Ca2ZnCdSi2 (C2/m) / PBEsol / DOS near EF (about ±0.4 eV) 0.238 states/eV per atom / VRH shear modulus G 39.54 GPa / Hill-averaged Young's modulus 95.43 GPa / largest normal-mode wavenumber at the simulation cell's Brillouin-zone center 319.5 cm⁻¹ / ν_VRH 0.207 / vL (polycrystal) 5.140 km s⁻¹